Computed values

ordered Mg0.5Hg0.5S (P3m1, no. 156) / DFT (r2SCAN) / Frohlich coupling (hole): 1.8 / Frohlich coupling (electron): 0.77
ordered Mg0.75Zn0.25O (Cm, no. 8) / DFT (r2SCAN) / Frohlich coupling (hole): 4.0 / Frohlich coupling (electron): 1.2